First-principles data

We ran BEEF-vdW on rescaled rev-vdW-DF2 geometries on N diffusing inward at the Al-terminated γ-TiAl(110) surface (indices of the four-atom cell, 1.5 N atoms/nm², from its most stable site on the surface to that up to 2.15 Å deep) (remark: not checked against measurements) and found that its effective barrier for the overall process, ZPE not included is 1.68 eV.

When N diffusion into the Al-terminated NiAl(100) surface (the most weakly bound atom of an adsorbed layer of 4.5 N atoms/nm² (3 per cell), with the others left on the surface, from its most stable site on the surface to that up to 2.15 Å deep) is calculated with RPBE on rescaled rev-vdW-DF2 geometries (remark: not checked against measurements), the effective barrier for the overall process, ZPE not included is 1.89 eV.

We ran ωB97M-V//r2SCAN+rVV10 on the reaction O-Hf(C5H5)(NMe2)2* + H2O → O-Hf(C5H5)(NMe2)(OH)* + HNMe2 (co-reactant's ligand exchange; following O-H* + HfCp(NMe2)3 → O-Hf(C5H5)(NMe2)2* + HNMe2; the grafted Hf is bonded to two O and one OH of the surface) on hydroxylated monoclinic HfO2(001) with 7.6×10¹⁴ cm⁻² bridging OH groups (1.06 nm² cell) (remark: r2SCAN+rVV10 missed its lab check on barriers; a higher saddle may lie on the way; the barrier may be largely the molecule's release from another site; the path ends above the lowest product, and the step's own rise may be far lower) and found that its overall reaction barrier, maximum energy rise from any state to a subsequent state, including product desorption is 0.91 eV.

We ran rev-vdW-DF2//r2SCAN+rVV10 on the reaction N-H* + HfCl4 → N-HfCl3* + HCl (first ligand exchange) on β-Si3N4(0001) substrate with reactive-site densities of 6.0 NH2/nm² and 6.0 NH/nm² (1.50 nm² cell) (remark: r2SCAN+rVV10 missed its lab check on barriers; a higher saddle may lie on the way; a lower path may exist; the path ends above the lowest product, and the step's own rise may be far lower) and found that its overall reaction barrier, maximum energy rise from any state to a subsequent state, including product desorption is 1.09 eV.

When the ligand transfer F* + HI → I* + HF, which hands I to a top In atom (originally bonded to 6 F) on (01-12) InF3 surface (1.17 nm² cell) is calculated with HSE06-D3(BJ)//r2SCAN+rVV10 (remark: r2SCAN+rVV10 missed its lab check on barriers; a more strongly bound state lies off this path), the overall activation energy with desorption included, taken as the largest climb from any state to a later one is 0.41 eV.

We ran rev-vdW-DF2 on subsurface P migration toward the Si-terminated (111) surface of TiSi2 (C54) (axes a < b < c, 1.5 P atoms/nm², from its most stable site up to 2.15 Å deep to that on the surface) (remark: not checked against measurements; the clean surface is partly reconstructed; a host atom moved far off its site; metastable, as a structure with a displaced host atom lies over 1 eV lower; the saddle leads to a state with a displaced host atom) and found that its effective barrier for the overall process, ZPE not included is 0.70 eV and its barrier zero-point correction ΔZPE is -0.01 eV.

When outward migration of boron at Cu(110) (1.8 B atoms/nm², from its most stable site up to 2.15 Å deep to that on the surface) is calculated with r2SCAN+rVV10 on rescaled rev-vdW-DF2 geometries (remark: not checked against measurements; a host atom moved far off its site; the saddle leads to a state with a displaced host atom), the effective barrier for the overall process, ZPE not included is 0.22 eV.

When inward diffusion of O at the Si/Ti-terminated Ti5Si3(0001) surface (2.1 O atoms/nm², from its most stable site up to 2.15 Å deep to that 2.15 to 4.3 Å deep) is calculated with r2SCAN+rVV10 on rescaled rev-vdW-DF2 geometries (remark: not checked against measurements; the slab may have a lower magnetic state), the effective barrier for the overall process, ZPE not included is 2.78 eV.

We ran RPBE on rescaled rev-vdW-DF2 geometries on outward diffusion of O at the Mo/Si-terminated tetragonal MoSi2(110) surface (1.9 O atoms/nm², from its most stable site up to 2.15 Å deep to that on the surface) (remark: not checked against measurements; a host atom moved far off its site) and found that its effective barrier for the overall process, ZPE not included is 0.00 eV.

When H diffusion into the Si-terminated Mo3Si(110) surface (the most weakly bound atom of an adsorbed layer of 10.3 H atoms/nm² (7 per cell), with the others left on the surface, from its most stable site on the surface to that up to 2.15 Å deep) is calculated with rev-vdW-DF2 (remark: not checked against measurements; a lower route may have been missed), the effective barrier for the overall process, ZPE not included is 1.01 eV, the barrier zero-point correction ΔZPE is -0.01 eV and the preexponential factor A at 300 °C is 8.4e+12 s⁻¹.

When the etch step *OH + *OH → *O + H2O(g) (H2O forming from OH and a neighbouring OH; once the site has reacted with 2 HCl) on bare rutile SnO2(110) (1.29 nm² cell) is calculated with RPBE//r2SCAN+rVV10 (remark: not checked against measurements; a better way to the gas may need less; sensitive to the slab's thickness; the initial surface may have a lower form), the effective barrier (largest energy rise from an earlier to a later state along the pathway, including desorption) is 2.52 eV.

We ran rev-vdW-DF2 on inward diffusion of B at the TiN(100) surface (1.4 B atoms/nm², from its most stable site on the surface to that up to 2.15 Å deep) (remark: not checked against measurements; magnetic, but relaxed without spin; the highest saddle may be that of a move along the surface; the saddle leads to a state with a displaced host atom) and found that its effective barrier for the overall process, ZPE not included is 2.64 eV, its barrier zero-point correction ΔZPE is 0.01 eV and its preexponential factor A at 300 °C is 2.4e+12 s⁻¹.

We ran rev-vdW-DF2//r2SCAN+rVV10 on the reaction O-H* + Cu(hfac)2 → O-Cu(hfac)* + Hhfac (first ligand exchange) on alpha-cristobalite SiO2 (101) surface, single silanol coverage 4.9 /nm² (1.63 nm² cell) (remark: r2SCAN+rVV10 missed its lab check on barriers; the saddle may be that of another motion) and found that its overall reaction barrier, maximum energy rise from any state to a subsequent state, including product desorption is 1.42 eV.

When the etch step *RuO2 + *Cl → RuO2Cl(g) (the Ru is an adatom, and takes Cl from the terrace) on Ru(10-10) with 1.1×10¹⁴ cm⁻² Cl adsorbed on the terrace (0.92 nm² cell) is calculated with rev-vdW-DF2//r2SCAN+rVV10 (remark: not checked against measurements; its electronic state is in doubt; r2SCAN+rVV10's magnetism here may be an artefact; the open-shell product is less sure), the overall activation energy with desorption included, taken as the largest climb from any state to a later one is 6.85 eV.

We ran BEEF-vdW on rescaled rev-vdW-DF2 geometries on fluorine ingress at the Co/Si-terminated (110) face of CoSi2 (the most weakly bound atom of an adsorbed layer of 9.9 F atoms/nm² (8 per cell), with the others left on the surface, from its most stable site on the surface to that up to 2.15 Å deep) (remark: not checked against measurements; the shallow and deep sites lie at nearly one depth; the layer reconstructs the surface, and other reconstructions may be lower; metastable, as a structure with a displaced host atom lies lower; the saddle leads to a state with another adatom moved) and found that its effective barrier for the overall process, ZPE not included is 3.38 eV.

When the ligand transfer F* + AlCl3 → Cl* + AlFCl2, which hands Cl to a top Al atom (originally bonded to 4 F and 2 O) on amorphous-state AlOF (1.39 nm² cell) is calculated with rev-vdW-DF2//r2SCAN+rVV10 (remark: r2SCAN+rVV10 missed its lab check on barriers; a higher saddle may lie on the way; a more strongly bound state lies off this path; one site of one small amorphous model; the saddle covers only part of the step; the saddle may be that of another motion; the starting site has a lower form), the overall activation energy with desorption included, taken as the largest climb from any state to a later one is 1.53 eV.